DFT results

Q: What does GGA-PBEsol give for hexagonal Sc₃Ru₂IrAl₃ [P6̄2m]?
A: The mean density of states in a window of roughly ±0.2 eV centred on E_F is 0.713 states/eV per atom.

Q: What does GGA-PBEsol give for a neutral Si vacancy defect (VSi) (site 2 of 7) in trigonal Sn₄Ge₅Si₇ [P3m1] (48 atoms per supercell, pure elements as reference) (remark: doubtful: it includes the strain energy of another functional's geometry)?
A: The formation energy is 0.27 eV.

Task: estimate the HSE result for hexagonal Mn₆Co₆WGe₅ [P6̄2m] (pair arrangement: intermediate) (remark: doubtful: the cell, or its vacuum, may be too small for this result).
Answer: net magnetic moment of the simulation cell (spin only) 51.5 μ_B

Q: What does r²SCAN give for the (100) surface of Sr2ZnPAs [P21/m] (21.1 Å film)?
A: The theoretical minimum direct energy gap is 0.871 eV.

Q: What does HSE give for Li substituting for Fe (8-fold site) in Fe5Si3 [P63/mcm] (10% Li)?
A: The mean density of states in a window of roughly ±0.4 eV centred on E_F is 0.208 states/eV per atom, the spin polarization near E_F is -16.52 %, the net magnetic moment of the simulation cell (spin only) is 19.01 μ_B and the highest spin moment of any atom is 2.656 μ_B.

Task: estimate the GGA-PBEsol result for Cd substituting for Sn (site 2 of 5) in Y2Rh3Sn5 [Cmc21] (5% Cd).
Answer: mean density of states in a window of roughly ±0.4 eV centred on E_F 0.451 states/eV per atom

Q: What does optPBE-vdW give for a Ge substitutional on Sn (GeSn) (site 2 of 2) in trigonal Sn₂PtS₃Se₃ [P3m1] (site fraction 1/8)?
A: The ΔE_sub is 0.75 eV.

Q: What does vdW-DF3-opt2 give for the (100) orthorhombic RbCuO₂ surface [Cmcm] (thickness t = 4.9 Å)?
A: The E_vac − E_CBM is 2.05 eV.